| crystal | space group | case | functional | energy relative to the P-6m2 ordering with 30% unlike pairs [meV/atom] |
|---|---|---|---|---|
| NbSSe | P-6m2, No. 187 | P-6m2 order with 5% unlike pairs | PBE+D3(BJ) | -2.047 |